Calculations on a surface Ta atom (bonded to 14 Ta, and to N of the adsorbate; 2.2 Å below the adsorbate-free surface's top heavy atom) beside adsorbed atomic N on adsorbate-free Ta (110) facet (coverage 0.81 per nm²) with r2SCAN+rVV10 yield a smallest bonded Ta–Ta distance of 2.85 Å, a d_max(Ta–Ta) of 3.37 Å and an interatomic distance of the Ta-N bond (substrate to adsorbate) of 2.43 Å.